Ni2Nb (P6/mmm, No. 191) was studied in r2SCAN, where its computed band gap equals 0.00 eV.

BiNi2In2Sb (P-4m2, No. 115) was studied in SOGGA, where its density of states within about 0.4 eV of the Fermi level equals 0.431 states/eV per atom and its energy of mixing from InNiSb and InNiBi in the F-43m structure equals 1.276 meV/atom.

AgScTe2 (P-421m, No. 113) was studied in evGW@r2SCAN, where its computed band gap equals 1.61 eV.

Within PBEsol, In5P2As3 (Cm, No. 8) is found to have a formation energy of -0.20 eV per atom.